DFT results

compound  symmetry  case  theory  remark  result  observed
Heusler Co2GaMn  -  -  LDA  -  near-Fermi-level density of states (DOS, window half-width ≈ 0.2 eV) 0.557 states/eV per atom; mean carrier speed at the Fermi energy 1.862 10⁵ m/s; spin polarization around the Fermi energy 79.54 %; maximum site-projected spin moment 2.675 μ_B  ordered moment 3 μB (L21, for Mn)
NiMoP2  P63/mmc  -1.2% uniaxial strain along [0001]  LDA  -  near-Fermi-level density of states (DOS, window half-width ≈ 0.2 eV) 0.281 states/eV per atom; energy relative to the unstrained structure 1.757 meV per atom; σ_uniaxial (tensile > 0) -3.839 GPa  -
Ni2Si4TiZr  Pm, #6  -  WC  -  near-Fermi-level density of states (DOS, window half-width ≈ 0.2 eV) 0.326 states/eV per atom  -
Ta3NbC4  Cmmm  -3% uniaxial strain along [010]  PBEsol  -  near-Fermi-level density of states (DOS, window half-width ≈ 0.2 eV) 0.330 states/eV per atom  -
β-SrSi2  I41/amd  +0.75% biaxial strain in the (001) plane  PBEsol  -  near-Fermi-level density of states (DOS, window half-width ≈ 0.2 eV) 0.283 states/eV per atom; energy relative to the unstrained structure 0.780 meV per atom; average in-plane stress (tensile positive) 0.810 GPa  -
CuNi2Sn  F-43m, #216  under an applied pressure of 3 GPa  r2SCAN+rVV10  -  near-Fermi-level density of states (DOS, window half-width ≈ 0.2 eV) 0.514 states/eV per atom; mean carrier speed at the Fermi energy 6.612 10⁵ m/s  -
Ru2PtNi  P2/m  at 3 GPa  PBEsol  -  near-Fermi-level density of states (DOS, window half-width ≈ 0.2 eV) 1.526 states/eV per atom; mean carrier speed at the Fermi energy 3.030 10⁵ m/s  -
LuNi2 Laves phase  Fd-3m  -  PBE  -  near-Fermi-level density of states (DOS, window half-width ≈ 0.2 eV) 0.681 states/eV per atom  -
CeCsO2  P4/mmm, #123  -  rSCAN  doubtful  near-Fermi-level density of states (DOS, window half-width ≈ 0.2 eV) 0.382 states/eV per atom; spin polarization around the Fermi energy 74.41 %  -
Al2CuIr  P4/mmm, #123  under an applied pressure of 2 GPa  PBE  -  near-Fermi-level density of states (DOS, window half-width ≈ 0.2 eV) 0.273 states/eV per atom; mean carrier speed at the Fermi energy 7.087 10⁵ m/s  -
Bi2Te  P4/nmm, #129  under an applied pressure of 1.5 GPa  PBE+D3(BJ)  -  near-Fermi-level density of states (DOS, window half-width ≈ 0.2 eV) 0.576 states/eV per atom  -
Zn3Ga  Immm  +2% biaxial strain in the (001) plane  PBEsol  -  near-Fermi-level density of states (DOS, window half-width ≈ 0.2 eV) 0.295 states/eV per atom; mean carrier speed at the Fermi energy 12.79 10⁵ m/s  -
CuGeSSe  Pm, #6  -  LAK  -  near-Fermi-level density of states (DOS, window half-width ≈ 0.2 eV) 0.416 states/eV per atom  -
TiSi2C3  P3m1  at 5 GPa  PBEsol  -  near-Fermi-level density of states (DOS, window half-width ≈ 0.2 eV) 0.336 states/eV per atom  -
CNTi2  Pmmn, #59  +1.6% strain applied along the [010] axis  r2SCAN  -  near-Fermi-level density of states (DOS, window half-width ≈ 0.2 eV) 0.286 states/eV per atom; energy relative to the unstrained structure 3.831 meV per atom; σ_uniaxial (tensile > 0) 7.899 GPa  -
C3Nb2Ta  Immm, #71  applied [010]–[100] shear of +1.5%  PBE  -  near-Fermi-level density of states (DOS, window half-width ≈ 0.2 eV) 0.338 states/eV per atom; energy relative to the unstrained structure 1.298 meV per atom; shearing stress (τ) 2.511 GPa  -